Calculated properties

H at the asymmetric 61.9° grain boundary (1 -5 5)/(-7 -1 1) (Σ17) in fluorite CoSi2, lowest-energy configuration found, 3.96 solute atoms/nm²; DFT-PBEsol (remark: not checked against measurements; may depend on the cell's size); segregation energy from its most stable site in bulk CoSi2 (negative if bound) (mean per solute atom): -0.59 eV